Li₄Rb₄SSeTe₂ (space group I4mm, #107) | DFT-LDA (remark: doubtful: it includes the strain energy of another functional's geometry) | energy of mixing from Rb2Li2SeTe and Rb2Li2STe in the P4mm structure 0.030 meV/atom